An isolated S impurity in α-titanium aluminum carbide 312 was studied in r2SCAN, where its heat of solution of S on C's site equals -1.97 eV, its heat of solution of S on C's site at saturation equals 1.36 eV and its change of volume by one atom of S on C's site equals 8.6 Å³.
An isolated S impurity in Al4HfC4 (space group P-3m1, #164) was studied in r2SCAN, where its heat of solution of S on C's site equals -1.74 eV, its heat of solution of S on C's site at saturation equals 0.36 eV and its change of volume by one atom of S on C's site equals 11.1 Å³.